DFT results

| compound | space group | theory | result |
|---|---|---|---|
| NbRhTe2 | P21/c | r2SCAN+rVV10 | average Bader charge of Rh -0.62 e; average Bader charge of Nb 1.25 e; average Bader charge of Te -0.32 e |
| CaCo4Sb12 | Im-3, cubic | r2SCAN | average Bader charge of Ca 1.40 e; average Bader charge of Co -0.21 e; average Bader charge of Sb -0.05 e |
| Mn2TiSi | P4/mmm, tetragonal | r2SCAN | average Bader charge of Mn -0.21 e; average Bader charge of Ti 1.20 e; average Bader charge of Si -0.79 e |
| LaRh2P2 | P4/nmm, tetragonal | r2SCAN | average Bader charge of La 1.59 e; average Bader charge of Rh -0.36 e; average Bader charge of P -0.44 e |
| La4PtSn8 | Pmm2, orthorhombic | r2SCAN | average Bader charge of La 1.44 e; average Bader charge of Pt -1.47 e; average Bader charge of Sn -0.53 e |
| W5Cr | Cmmm, orthorhombic | r2SCAN | average Bader charge of W -0.07 e; average Bader charge of Cr 0.35 e |
| BaRhSi2 | Cmcm, orthorhombic | r2SCAN | average Bader charge of Ba 1.20 e; average Bader charge of Rh -1.37 e; average Bader charge of Si 0.09 e |
| NaBe2GaF8 | C2/m, monoclinic | r2SCAN | average Bader charge of Na 0.93 e; average Bader charge of Be 1.79 e; average Bader charge of Ga 2.24 e; average Bader charge of F -0.84 e |